We ran HSE06 on tetragonal MnPtNi2N (P4/mmm) (spins up-up-down) and found that its calculated band gap is 0.0 eV.